Compound & Space group & System & Method & Result & observed \\
\hline
cubic diamond (C) & - & (001) plane strained biaxially by -1% & LDA & hole effective mass (harmonic mean over directions) 0.339 m_e; total energy per atom referenced to zero strain 4.460 meV atom⁻¹; mean in-plane stress σ$_∥$ (positive = tensile) -12.53 GPa & C (diamond, Fd-3m): hole mass 1.1 m_e (single crystal, effective mass from Hall data, natural p-type, Hall measurements) \\
φ-AgIn2 & I4/mcm & -1% biaxial strain in the (001) plane & PBEsol & ρ(300 K) 10 μΩ·cm & - \\